First-principles data

trigonal LiRuF6 [P312] by SevenNet-0 (machine-learned potential) => V/N 13.0 Å^3/atom
MnCuGa [P63/mmc] by PET-OMat-S (machine-learned potential) (remark: without LO-TO splitting) => ω_max(Γ) 252 1/cm
wurtzite-stannite Cu2CdSiSe4, +3% uniaxial deformation along [010] by PBEsol (remark: without LO-TO splitting) => ω_max(Γ) 400 1/cm
trigonal ZrNb3C2N2 [P3m1] by PBEsol => min. optical phonon freq. at Γ (imag. as negative) 87.30 1/cm, phonon-limited in-plane resistivity ρab at 300 K 40.46 uOhm cm, phonon-limited electrical resistivity ρc at 300 K 449.5 uOhm cm, electron-phonon coupling parameter 0.695, conduction-electron mean free path at 300 K 2.361 nm
chalcopyrite CuInS2 by HSE06 => computed electronic band gap 1.23 eV; vs experiment: band gap = 1.5 eV (tetragonal, direct)
rhombohedral Ca2BiSbO6 [R-3] by AFQMC => cohesive energy (E_coh) 4.769 eV/atom
CuTe2S [Cm] by r2SCAN => average nearest-neighbor distance at the 5-coordinate Cu site 2.599 Å
orthorhombic In2TeS [Pmn2_1], +2% uniaxial deformation along [001] by B3LYP => computed electronic band gap 1.91 eV
triclinic KAuSe2O8 [P-1] by r2SCAN+D3(BJ)-ATM (remark: doubtful: the cell's symmetry or starting geometry may have kept it from a lower structure) => direction-averaged optical dielectric constant 2.937
Si2GeSn [P3m1], at 1 GPa by PET-OMat-S (machine-learned potential) => V/N 24.3 Å^3/atom
triclinic Na2TaNb5O16 [P1] by PBEsol (remark: doubtful: the cell isn't fully relaxed) => V/N 12.2 Å^3/atom
tetragonal Au2AgNiIn2 [P-4m2] by PBEsol (remark: doubtful: the cell is unstable against strain in DFT) => elastic modulus C11 86.39 GPa, elastic modulus C12 107.6 GPa, elastic modulus C13 99.71 GPa, elastic modulus C33 126.9 GPa, elastic modulus C44 20.40 GPa
Sc3BC3 [P4/mmm] by PBEsol => room-temperature resistivity 28.0 uOhm cm
Sc5YN6 [Pmmm] by AM05 (remark: doubtful: it includes the strain energy of another functional's geometry) => heat of formation -2.12 eV/atom
rhombohedral LaPdCu2 [R3m] by r2SCAN+D3(BJ)-ATM => heat of formation -0.36 eV/atom
monoclinic Sr3In2As4 [C2/m] by PBEsol => heat of formation -0.80 eV/atom
InGaSc2N4 [R3m] by r2SCAN => heat of formation -1.06 eV/atom
rhombohedral Nb3VC2N2 [R-3m] by HISS => computed electronic band gap 0.00 eV
tetragonal PdCuGa2 [P4/mmm], in the unit cell of PdCuAl2 by SCAN+rVV10 (remark: doubtful) => ⟨vF⟩ 11.54 10⁵ m/s
trigonal TaSi2C3 [P3m1], under uniaxial strain of +2% in the [0001] direction, other dimensions fixed by MACE-MPA-0 (machine-learned potential) => total energy per atom referenced to zero strain 5.434 meV per atom, uniaxial stress (tension positive) 7.346 GPa
orthorhombic HfMo3C4 [Cmmm] by r2SCAN+D3(BJ) => DOS within ~0.2 eV of EF 0.516 states/eV per atom
triclinic AlGa3Se8 [P1] by r2SCAN+D4 => harmonic average of the effective mass of holes over crystal directions 2.178 m0
CaOsRuO6 [P312] by r2SCAN (remark: doubtful: the cells may be in different spin or electronic states, so their differences needn't come from the stated change; without LO-TO splitting) => ω_max(Γ) 649 1/cm
monoclinic Au3Sn6BiSb2 [C2/m], -1.5% uniaxial deformation along [001] by PBEsol => V/N 25.4 Å^3/atom